Calculated properties

BaSr<sub>2</sub>Zn<sub>2</sub> (C2/m) | r²SCAN | transport spin polarization P<sub>t</sub> -7 %
RaFeAsO (P4/nmm) | r²SCAN | transport spin polarization P<sub>t</sub> -10 %
TiNbO4 (I-4m2) | r²SCAN+U | transport spin polarization P<sub>t</sub> 24 %
Ba4AuSn (C2/c) | r²SCAN | transport spin polarization P<sub>t</sub> 1 %